Computed values

r2SCAN meta-GGA gives cubic BaSrCrMoO6 in F-43m, no. 216 a largest atomic moment of 2.23 μB, a magnetisation of 0.19 T, a size of the spin polarisation at Fermi level of 100 % and a lead of parallel spins over the best other order of 136 meV per magnetic atom.
r2SCAN meta-GGA predicts that cubic Ti4Fe5Sb4 in P-43m, no. 215 (remark: the magnetic order is undecided) has a largest atomic moment of 2.65 μB, a magnetisation of 0.28 T, a size of the spin polarisation at Fermi level of 49 % and a lead of parallel spins over the best other order of -1 meV per magnetic atom.